LuPdAu2 (P4/mmm) | r²SCAN | net magnetic moment: 0.00 μB per atom
CaPdGa3 (Cmcm) | phonons alone in r2SCAN, at 300 K | mean free path of electrons at 300 K in r2SCAN: 11.3 nm
BeGaAlSe4 (I-4) | r²SCAN | formation energy: -0.89 eV per atom
Na3In(PO4)2 (P21/c) | r²SCAN | calculated band gap: 4.36 eV
LiAuZn2 (Fm-3m) | r²SCAN | width of the clear window above the lowest plasmon: 0.00 eV | width of the hyperbolic range of photon energy: 0.00 eV | chroma C*: 24 | lightness L*: 92 | redness a*: -3 | yellowness b*: 24
Cs2Mo3As3 (P-6m2) | r2SCAN+rVV10, from the Fermi surface | mean plasma frequency: 1.51 eV
Na7InS3 (P-3m1) | r2SCAN+rVV10 | formation energy: -1.02 eV per atom
Na2Zn2AsP (P-6m2) | r2SCAN+rVV10 | formation energy: -0.52 eV per atom
Na3CaW4O7N5 (P1) | r2SCAN+rVV10 | static dielectric constant: 54.2
Sr2ZnSi3 (Imm2) | r²SCAN | volume: 23.2 Å³ per atom
antifluorite magnesium stannide, temperature: 600 | self-consistent phonons (a learned potential corrected by r2SCAN, on DFT's structure as the potential relaxed it when warm) | lowest static frequency in the superlattice at 600 K by SCPH in a potential corrected to r2SCAN: 46 cm⁻¹ | static frequency of the softest mode that doubles the cell at 600 K by SCPH in a potential corrected to r2SCAN: 56 cm⁻¹ | static frequency of the lowest optical mode at Γ at 600 K by SCPH in a potential corrected to r2SCAN: 175 cm⁻¹ | static frequency of the lowest optical mode at Γ, if it's polar, at 600 K by SCPH in a potential corrected to r2SCAN: 175 cm⁻¹ | anharmonicity σ at 600 K by SCPH in a potential corrected to r2SCAN: 0.32 | vibrational free energy at 600 K by SCPH in a potential corrected to r2SCAN: -154.9 meV per atom
Na2AgBi (P4/mmm) | r2SCAN+rVV10 | formation energy: -0.12 eV per atom
Hf3ZrH4 (Cmmm) | r²SCAN | formation energy: -0.45 eV per atom
SrMg2N2 (P63/mmc) | DD-r2SCANH with spin-orbit coupling | excess of the least direct gap over the band gap by DD-r2SCANH: 0.00 eV
Y3Al (Pm-3m) | r²SCAN | volume: 27.6 Å³ per atom
Cs2HgP4O12 (I-4) | r2SCAN+rVV10 | net magnetic moment: 0.00 μB per atom